Simulation summary

Formula  Symmetry  System  Theory  Surface formation energy [J m-2]
orthorhombic strontium scandium oxide SrSc4O6(130) surface  Cmcm, orthorhombic  Sr termination above half a layer of O and 2 O  DFT (r2SCAN)  0.92
triclinic barium neodymium molybdenum oxide Ba2NdMoO6(1-11) surface  P-1, triclinic  O termination above O and O  r2SCAN+U  0.88
orthorhombic antimony trioxide(100) surface  Pccn, orthorhombic  Sb termination above O  DFT (r2SCAN)  0.12
orthorhombic vanadium cobalt silicide VCoSi(210) surface  Pnma, orthorhombic  Si termination above V  DFT (r2SCAN)  2.49